Relaxed structures from a DFT study of CO2 adsorbed on Ru(10-15) precovered with 14.8 O per nm²

They can include metastable forms and reference structures, such as a clean host or a free molecule. Learned potentials proposed many of the starting structures, and made any amorphous part.

A slab (CO22Ru80), relaxed in rev-vdW-DF2 with the first 40 atoms held:
103
Lattice="12.5651 0 0 -1.1695 10.7792 0 0 0 22.5" pbc="T T F"
Ru 6.883 0.747 6
Ru 6.591 3.442 6
Ru 6.299 6.136 6
Ru 6.006 8.831 6
Ru 0.308 0.034 6.134
Ru 0.016 2.728 6.134
Ru -0.276 5.423 6.134
Ru -0.569 8.118 6.134
Ru 4.544 1.856 6.804
Ru 4.252 4.551 6.804
Ru 3.96 7.246 6.804
Ru 3.667 9.941 6.804
Ru 10.535 1.143 6.937
Ru 10.242 3.838 6.937
Ru 9.95 6.533 6.937
Ru 9.657 9.227 6.937
Ru 2.498 0.271 7.607
Ru 2.205 2.966 7.607
Ru 1.913 5.661 7.607
Ru 1.621 8.355 7.607
Ru 8.196 2.252 7.741
Ru 7.903 4.947 7.741
Ru 7.611 7.642 7.741
Ru 7.318 10.337 7.741
Ru 0.159 1.381 8.411
Ru -0.134 4.075 8.411
Ru -0.426 6.77 8.411
Ru -0.718 9.465 8.411
Ru 6.149 0.667 8.544
Ru 5.857 3.362 8.544
Ru 5.564 6.057 8.544
Ru 5.272 8.752 8.544
Ru 10.385 2.49 9.214
Ru 10.092 5.185 9.214
Ru 9.8 7.88 9.214
Ru 9.508 10.574 9.214
Ru 3.81 1.777 9.348
Ru 3.518 4.471 9.348
Ru 3.225 7.166 9.348
Ru 2.933 9.861 9.348
Ru 8.343 0.913 9.996
Ru 8.055 3.595 10.009
Ru 7.77 6.295 10.004
Ru 7.465 8.987 9.997
Ru 1.788 0.197 10.134
Ru 1.474 2.892 10.108
Ru 1.163 5.582 10.105
Ru 0.891 8.27 10.105
Ru 5.977 2.023 10.805
Ru 5.1 10.089 10.803
Ru 11.972 1.286 10.922
Ru 11.702 3.984 10.925
Ru 5.656 4.701 10.86
Ru 11.408 6.699 10.919
Ru 5.361 7.398 10.855
Ru 11.095 9.395 10.923
Ru 3.676 3.129 11.639
Ru 3.096 8.512 11.636
Ru 3.96 0.431 11.704
Ru 3.427 5.825 11.683
Ru 9.739 2.42 11.8
Ru 9.433 5.113 11.788
Ru 9.147 7.805 11.794
Ru 8.821 10.497 11.778
Ru 1.517 1.451 12.396
Ru 1.249 4.263 12.355
Ru 0.963 6.885 12.357
Ru 0.635 9.683 12.389
Ru 7.593 0.826 12.579
Ru 7.33 3.512 12.602
Ru 7.025 6.216 12.587
Ru 6.725 8.915 12.584
O 9.476 1.019 13.184
O 2.473 2.972 13.245
O 9.215 3.734 13.207
O 8.912 6.417 13.207
O 1.888 8.405 13.243
O 8.602 9.112 13.186
Ru 11.923 2.741 13.278
Ru 11.673 5.364 13.306
O 2.231 5.694 13.333
Ru 11.353 7.993 13.28
Ru 11.088 10.711 13.28
Ru 5.288 1.895 13.406
Ru 4.399 10.064 13.405
Ru 4.956 4.606 13.562
Ru 4.656 7.343 13.565
O 3.993 0.436 13.742
O 1.547 0.161 13.971
O 7.128 2.132 14.025
O 6.82 4.829 13.994
O 6.524 7.526 13.994
O 6.247 10.222 14.015
O 11.652 1.313 14.501
O 10.8 9.29 14.557
O 4.605 3.132 14.699
O 11.743 4.009 14.675
O 11.434 6.684 14.668
O 3.997 8.711 14.699
O 4.302 5.919 14.774
O 9.283 2.324 16.226
C 9.371 1.158 16.258
O 8.272 10.77 16.293

A slab (CO22Ru80), relaxed in rev-vdW-DF2 with the first 40 atoms held:
103
Lattice="12.5651 0 0 -1.1695 10.7792 0 0 0 22.5" pbc="T T F"
Ru 6.883 0.747 6
Ru 6.591 3.442 6
Ru 6.299 6.136 6
Ru 6.006 8.831 6
Ru 0.308 0.034 6.134
Ru 0.016 2.728 6.134
Ru -0.276 5.423 6.134
Ru -0.569 8.118 6.134
Ru 4.544 1.856 6.804
Ru 4.252 4.551 6.804
Ru 3.96 7.246 6.804
Ru 3.667 9.941 6.804
Ru 10.535 1.143 6.937
Ru 10.242 3.838 6.937
Ru 9.95 6.533 6.937
Ru 9.657 9.227 6.937
Ru 2.498 0.271 7.607
Ru 2.205 2.966 7.607
Ru 1.913 5.661 7.607
Ru 1.621 8.355 7.607
Ru 8.196 2.252 7.741
Ru 7.903 4.947 7.741
Ru 7.611 7.642 7.741
Ru 7.318 10.337 7.741
Ru 0.159 1.381 8.411
Ru -0.134 4.075 8.411
Ru -0.426 6.77 8.411
Ru -0.718 9.465 8.411
Ru 6.149 0.667 8.544
Ru 5.857 3.362 8.544
Ru 5.564 6.057 8.544
Ru 5.272 8.752 8.544
Ru 10.385 2.49 9.214
Ru 10.092 5.185 9.214
Ru 9.8 7.88 9.214
Ru 9.508 10.574 9.214
Ru 3.81 1.777 9.348
Ru 3.518 4.471 9.348
Ru 3.225 7.166 9.348
Ru 2.933 9.861 9.348
Ru 8.342 0.904 9.995
Ru 8.052 3.605 9.994
Ru 7.754 6.293 10.002
Ru 7.467 8.987 9.998
Ru 1.773 0.18 10.108
Ru 1.5 2.89 10.116
Ru 1.186 5.593 10.109
Ru 0.896 8.276 10.159
Ru 5.981 2.003 10.802
Ru 5.692 4.72 10.803
Ru 11.98 1.308 10.926
Ru 11.69 3.986 10.929
Ru 11.399 6.707 10.914
Ru 5.369 7.398 10.858
Ru 11.113 9.367 10.914
Ru 5.071 10.091 10.857
Ru 3.963 0.429 11.637
Ru 3.377 5.822 11.642
Ru 3.67 3.126 11.706
Ru 3.121 8.517 11.67
Ru 9.704 2.414 11.776
Ru 9.444 5.102 11.777
Ru 9.158 7.811 11.775
Ru 8.852 10.513 11.774
Ru 1.522 1.636 12.388
Ru 1.252 4.118 12.39
Ru 0.952 6.878 12.468
Ru 0.651 9.652 12.468
Ru 7.616 0.832 12.587
Ru 7.316 3.524 12.59
Ru 7.049 6.211 12.597
Ru 6.741 8.908 12.585
Ru 12.189 0.036 13.229
O 2.809 0.393 13.246
O 9.5 1.033 13.191
O 9.207 3.715 13.188
Ru 11.618 5.269 13.238
O 8.967 6.423 13.195
Ru 11.319 8.047 13.248
O 8.658 9.124 13.198
Ru 11.953 2.656 13.329
O 2.243 5.607 13.251
O 1.991 8.395 13.279
Ru 5.295 1.977 13.394
Ru 5.02 4.596 13.394
Ru 4.697 7.307 13.545
Ru 4.39 10.037 13.548
O 3.73 3.137 13.748
O 7.142 2.139 14.022
O 1.268 2.862 13.975
O 6.861 4.834 14.032
O 6.567 7.526 14.006
O 6.26 10.222 13.998
O -0.079 6.765 14.217
O -0.375 9.547 14.221
O 11.785 1.149 14.644
O 11.467 4.089 14.645
O 4.901 0.624 14.691
O 4.348 5.835 14.692
O 4.032 8.614 14.757
O 10.063 7.904 15.452
C 9.148 8.509 15.881
O 8.249 9.097 16.324

A slab (CO22Ru80), relaxed in rev-vdW-DF2 with the first 40 atoms held:
103
Lattice="12.5651 0 0 -1.1695 10.7792 0 0 0 22.5" pbc="T T F"
Ru 6.883 0.747 6
Ru 6.591 3.442 6
Ru 6.299 6.136 6
Ru 6.006 8.831 6
Ru 0.308 0.034 6.134
Ru 0.016 2.728 6.134
Ru -0.276 5.423 6.134
Ru -0.569 8.118 6.134
Ru 4.544 1.856 6.804
Ru 4.252 4.551 6.804
Ru 3.96 7.246 6.804
Ru 3.667 9.941 6.804
Ru 10.535 1.143 6.937
Ru 10.242 3.838 6.937
Ru 9.95 6.533 6.937
Ru 9.657 9.227 6.937
Ru 2.498 0.271 7.607
Ru 2.205 2.966 7.607
Ru 1.913 5.661 7.607
Ru 1.621 8.355 7.607
Ru 8.196 2.252 7.741
Ru 7.903 4.947 7.741
Ru 7.611 7.642 7.741
Ru 7.318 10.337 7.741
Ru 0.159 1.381 8.411
Ru -0.134 4.075 8.411
Ru -0.426 6.77 8.411
Ru -0.718 9.465 8.411
Ru 6.149 0.667 8.544
Ru 5.857 3.362 8.544
Ru 5.564 6.057 8.544
Ru 5.272 8.752 8.544
Ru 10.385 2.49 9.214
Ru 10.092 5.185 9.214
Ru 9.8 7.88 9.214
Ru 9.508 10.574 9.214
Ru 3.81 1.777 9.348
Ru 3.518 4.471 9.348
Ru 3.225 7.166 9.348
Ru 2.933 9.861 9.348
Ru 8.358 0.905 10.006
Ru 8.046 3.596 9.991
Ru 7.763 6.302 10
Ru 7.458 8.984 10.002
Ru 1.762 0.17 10.122
Ru 1.468 2.889 10.093
Ru 1.207 5.564 10.126
Ru 0.897 8.298 10.12
Ru 5.689 4.697 10.801
Ru 5.397 7.417 10.809
Ru 12.003 1.308 10.947
Ru 5.938 2.007 10.858
Ru 11.676 4.002 10.911
Ru 11.404 6.682 10.945
Ru 11.118 9.382 10.896
Ru 5.075 10.084 10.86
Ru 3.672 3.13 11.645
Ru 3.083 8.52 11.647
Ru 3.999 0.425 11.674
Ru 3.378 5.815 11.709
Ru 9.727 2.42 11.787
Ru 9.408 5.102 11.776
Ru 9.159 7.8 11.784
Ru 8.856 10.504 11.773
Ru 1.56 1.561 12.346
Ru 1.206 4.288 12.406
Ru 0.969 6.81 12.383
Ru 0.63 9.628 12.467
Ru 7.599 0.823 12.583
Ru 7.315 3.523 12.583
Ru 7.018 6.216 12.59
Ru 6.776 8.903 12.611
Ru 12.21 0.087 13.238
O 9.489 1.024 13.193
O 9.189 3.721 13.187
O 8.911 6.405 13.187
Ru 11.342 7.955 13.24
O 1.925 8.325 13.247
O 8.703 9.124 13.203
O 2.832 0.361 13.299
Ru 11.917 2.61 13.3
O 2.484 3.044 13.267
Ru 11.662 5.372 13.309
Ru 4.998 4.672 13.402
Ru 4.723 7.289 13.4
Ru 5.24 1.947 13.557
Ru 4.394 9.992 13.552
O 3.429 5.83 13.748
O 7.107 2.135 13.989
O 6.845 4.83 14.02
O 0.971 5.544 13.973
O 6.563 7.524 14.036
O 6.261 10.22 14.003
O -0.419 9.496 14.207
O 11.37 3.907 14.555
O 11.988 1.241 14.695
O 4.596 3.321 14.697
O 11.174 6.788 14.651
O 4.048 8.523 14.7
O 4.893 0.518 14.762
O 8.85 9.981 16.063
C 9.542 0.263 16.192
O 9.059 1.32 16.316

A slab (CO22Ru80), relaxed in rev-vdW-DF2 with the first 40 atoms held:
103
Lattice="12.5651 0 0 -1.1695 10.7792 0 0 0 22.5" pbc="T T F"
Ru 6.883 0.747 6
Ru 6.591 3.442 6
Ru 6.299 6.136 6
Ru 6.006 8.831 6
Ru 0.308 0.034 6.134
Ru 0.016 2.728 6.134
Ru -0.276 5.423 6.134
Ru -0.569 8.118 6.134
Ru 4.544 1.856 6.804
Ru 4.252 4.551 6.804
Ru 3.96 7.246 6.804
Ru 3.667 9.941 6.804
Ru 10.535 1.143 6.937
Ru 10.242 3.838 6.937
Ru 9.95 6.533 6.937
Ru 9.657 9.227 6.937
Ru 2.498 0.271 7.607
Ru 2.205 2.966 7.607
Ru 1.913 5.661 7.607
Ru 1.621 8.355 7.607
Ru 8.196 2.252 7.741
Ru 7.903 4.947 7.741
Ru 7.611 7.642 7.741
Ru 7.318 10.337 7.741
Ru 0.159 1.381 8.411
Ru -0.134 4.075 8.411
Ru -0.426 6.77 8.411
Ru -0.718 9.465 8.411
Ru 6.149 0.667 8.544
Ru 5.857 3.362 8.544
Ru 5.564 6.057 8.544
Ru 5.272 8.752 8.544
Ru 10.385 2.49 9.214
Ru 10.092 5.185 9.214
Ru 9.8 7.88 9.214
Ru 9.508 10.574 9.214
Ru 3.81 1.777 9.348
Ru 3.518 4.471 9.348
Ru 3.225 7.166 9.348
Ru 2.933 9.861 9.348
Ru 8.348 0.912 10
Ru 8.043 3.594 10.002
Ru 7.774 6.294 10.007
Ru 7.461 8.986 9.991
Ru 1.792 0.175 10.126
Ru 1.482 2.908 10.12
Ru 1.178 5.559 10.122
Ru 0.883 8.279 10.094
Ru 5.982 2.028 10.809
Ru 5.105 10.086 10.801
Ru 11.989 1.292 10.945
Ru 11.703 3.993 10.896
Ru 5.66 4.695 10.86
Ru 11.418 6.697 10.947
Ru 5.354 7.397 10.858
Ru 11.091 9.392 10.91
Ru 3.668 3.131 11.647
Ru 3.087 8.52 11.645
Ru 3.963 0.425 11.709
Ru 3.414 5.815 11.674
Ru 9.743 2.41 11.785
Ru 9.441 5.114 11.773
Ru 9.142 7.81 11.787
Ru 8.823 10.491 11.776
Ru 0.975 6.951 12.346
Ru 1.554 1.421 12.383
Ru 0.622 9.678 12.406
Ru 1.215 4.239 12.467
Ru 7.602 0.827 12.59
Ru 7.361 3.513 12.611
Ru 7.014 6.212 12.583
Ru 6.73 8.912 12.583
O 9.496 1.015 13.187
Ru 11.926 2.565 13.24
O 2.51 2.935 13.247
O 9.289 3.734 13.203
Ru 11.626 5.477 13.238
O 8.905 6.414 13.194
O 8.605 9.111 13.187
O 2.248 5.75 13.3
Ru 11.333 8.001 13.3
O 1.899 8.434 13.267
Ru 11.078 10.762 13.309
Ru 5.308 1.899 13.4
Ru 4.413 10.062 13.402
Ru 4.979 4.603 13.552
Ru 4.655 7.336 13.557
O 4.014 0.44 13.748
O 1.556 0.155 13.973
O 7.148 2.134 14.036
O 6.845 4.83 14.003
O 6.522 7.524 13.99
O 6.26 10.22 14.02
O 0.166 4.107 14.208
O 10.786 9.297 14.554
O 11.759 1.399 14.651
O 4.632 3.134 14.7
O 11.408 6.633 14.696
O 4.011 8.71 14.697
O 4.309 5.908 14.763
O 9.437 4.622 16.057
C 8.982 5.692 16.195
O 8.52 6.756 16.33

A slab (O20Ru80), relaxed in rev-vdW-DF2 with the first 40 atoms held:
100
Lattice="12.5651 0 0 -1.1695 10.7792 0 0 0 22.5" pbc="T T F"
Ru 6.883 0.747 6
Ru 6.591 3.442 6
Ru 6.299 6.136 6
Ru 6.006 8.831 6
Ru 0.308 0.034 6.134
Ru 0.016 2.728 6.134
Ru -0.276 5.423 6.134
Ru -0.569 8.118 6.134
Ru 4.544 1.856 6.804
Ru 4.252 4.551 6.804
Ru 3.96 7.246 6.804
Ru 3.667 9.941 6.804
Ru 10.535 1.143 6.937
Ru 10.242 3.838 6.937
Ru 9.95 6.533 6.937
Ru 9.657 9.227 6.937
Ru 2.498 0.271 7.607
Ru 2.205 2.966 7.607
Ru 1.913 5.661 7.607
Ru 1.621 8.355 7.607
Ru 8.196 2.252 7.741
Ru 7.903 4.947 7.741
Ru 7.611 7.642 7.741
Ru 7.318 10.337 7.741
Ru 0.159 1.381 8.411
Ru -0.134 4.075 8.411
Ru -0.426 6.77 8.411
Ru -0.718 9.465 8.411
Ru 6.149 0.667 8.544
Ru 5.857 3.362 8.544
Ru 5.564 6.057 8.544
Ru 5.272 8.752 8.544
Ru 10.385 2.49 9.214
Ru 10.092 5.185 9.214
Ru 9.8 7.88 9.214
Ru 9.508 10.574 9.214
Ru 3.81 1.777 9.348
Ru 3.518 4.471 9.348
Ru 3.225 7.166 9.348
Ru 2.933 9.861 9.348
Ru 8.342 0.904 9.996
Ru 8.051 3.605 9.995
Ru 7.753 6.291 10.003
Ru 7.464 8.989 9.998
Ru 1.772 0.179 10.109
Ru 1.499 2.889 10.118
Ru 1.186 5.595 10.109
Ru 0.896 8.277 10.162
Ru 5.98 2.003 10.803
Ru 5.692 4.721 10.805
Ru 11.98 1.306 10.928
Ru 11.69 3.988 10.93
Ru 11.4 6.697 10.905
Ru 5.371 7.4 10.861
Ru 11.111 9.377 10.905
Ru 5.072 10.088 10.86
Ru 3.959 0.427 11.64
Ru 3.375 5.823 11.643
Ru 3.668 3.126 11.708
Ru 3.12 8.517 11.672
Ru 9.706 2.415 11.776
Ru 9.445 5.106 11.78
Ru 9.152 7.81 11.766
Ru 8.854 10.508 11.777
Ru 1.522 1.633 12.391
Ru 1.253 4.121 12.392
Ru 0.946 6.878 12.471
Ru 0.642 9.654 12.472
Ru 7.616 0.831 12.588
Ru 7.316 3.524 12.589
Ru 7.058 6.213 12.605
Ru 6.753 8.909 12.594
Ru 12.18 0.035 13.241
O 9.501 1.032 13.19
O 9.207 3.716 13.188
Ru 11.614 5.271 13.241
O 8.987 6.437 13.205
Ru 11.308 8.046 13.2
O 8.681 9.116 13.204
O 2.806 0.39 13.253
Ru 11.956 2.66 13.324
O 2.24 5.611 13.254
O 1.987 8.396 13.28
Ru 5.296 1.977 13.394
Ru 5.021 4.597 13.395
Ru 4.698 7.307 13.545
Ru 4.393 10.037 13.547
O 3.732 3.138 13.749
O 7.142 2.14 14.021
O 1.27 2.864 13.974
O 6.861 4.832 14.033
O 6.565 7.526 14.007
O 6.262 10.223 14.001
O -0.117 6.78 14.223
O -0.413 9.522 14.226
O 11.792 1.16 14.645
O 11.469 4.088 14.644
O 4.901 0.623 14.689
O 4.347 5.836 14.691
O 4.03 8.613 14.754
